DFT results

* ZnGeF6 (zinc hexafluorogermanate) in R-3: DFT (r2SCAN) density 4.43 g/cm³, energy above competing phases -99 meV/atom, cohesive energy 3.98 eV/atom
* Li4Ca4Si2S5 in P-3m1: DFT (r2SCAN) density 2.26 g/cm³, energy above competing phases 16 meV/atom, cohesive energy 4.25 eV/atom
* LuCoC2 in Amm2: DFT (r2SCAN) density 9.50 g/cm³, energy above competing phases -51 meV/atom, cohesive energy 6.44 eV/atom, states at Fermi level 0.38 per eV per atom
* RbCd2AlTe4 in I-42m: r²SCAN+rVV10 density 5.12 g/cm³, energy above competing phases 103 meV/atom, cohesive energy 2.80 eV/atom
* Zn2SbN3 (zinc antimony nitride) in Imm2: r²SCAN+rVV10 density 6.38 g/cm³, energy above competing phases 44 meV/atom, cohesive energy 3.44 eV/atom
* Sr2GeSi in Amm2: r²SCAN+rVV10 density 4.11 g/cm³, energy above competing phases 6 meV/atom, cohesive energy 3.84 eV/atom, states at Fermi level 0.27 per eV per atom
* AlWO4 in C2/m: DFT (r2SCAN) density 7.69 g/cm³, energy above competing phases -17 meV/atom, cohesive energy 6.52 eV/atom; vs observed: density = 7.69 g/cm³ (single crystal)
* Pt2Ti13N12 in R-3m: DFT (r2SCAN) density 7.13 g/cm³, energy above competing phases 30 meV/atom, cohesive energy 6.61 eV/atom, states at Fermi level 0.46 per eV per atom